Calculated properties

Mg₂Pb₅S₅Se₂ (Cm), neutral S vacancy (V_S) (site 3 of 5), simulation box of 42 atoms / MS-B86bl / theoretical widest gap in the density of states around EF: 0.360 eV / theoretical gap between the highest occupied and lowest unoccupied levels: 0.360 eV
tetragonal silicon disulfide (I4̄2d), Fe substitutional on Si (Fe_Si), 1 in every 8 substituted / HSE06 / theoretical widest gap in the density of states around EF: 1.472 eV / theoretical gap between the highest occupied and lowest unoccupied levels: 0.826 eV / net spin magnetisation per cell: 4 Bohr magnetons / largest single-site spin moment (m_max): 3.530 Bohr magnetons
orthorhombic perovskite YGaO₃, Hf substitutional on Y (Hf_Y), 12.5% Hf doping / HSE06 / theoretical widest gap in the density of states around EF: 5.335 eV / theoretical gap between the highest occupied and lowest unoccupied levels: 0.000 eV
Ca₂PbI₆ (P3̄1m), neutral Pb on the Ca site (Pb_Ca), simulation box of 27 atoms / r2SCAN+D3(BJ) / theoretical widest gap in the density of states around EF: 3.439 eV / theoretical gap between the highest occupied and lowest unoccupied levels: 3.439 eV
GaAl₂P₂Sb (I4̄m2) / r2SCAN / theoretical widest gap in the density of states around EF: 1.309 eV / theoretical gap between the highest occupied and lowest unoccupied levels: 1.309 eV
CuBO₂ (I4̄2d), Al substitutional on B (Al_B), 1 in every 10 substituted / GW (G0W0 from r2SCAN) / theoretical widest gap in the density of states around EF: 2.189 eV / theoretical gap between the highest occupied and lowest unoccupied levels: 2.189 eV
Ba₂Sc₂O₅ (Pbam), Cs substitutional on Ba (Cs_Ba), 1 in every 8 substituted / r2SCANh / theoretical widest gap in the density of states around EF: 3.258 eV / theoretical gap between the highest occupied and lowest unoccupied levels: 0.255 eV / net spin magnetisation per cell: 1 Bohr magnetons / largest single-site spin moment (m_max): 0.356 Bohr magnetons
Hf₂TiS₄Se₂, 2D sheet / HSEsol / theoretical widest gap in the density of states around EF: 1.128 eV / theoretical gap between the highest occupied and lowest unoccupied levels: 1.128 eV